Computed values

Crystal	Symmetry	System	Theory	Remark	Ideal cleavage strength (rigid separation) [GPa]	Opening δ at σ_max [Å]
SiC	F-43m	cleavage along the (100) plane, cut between atomic planes 1.09 Å apart, with Si outermost on one side and C on the other	r2SCAN meta-GGA	not checked against measurements	90.3	0.6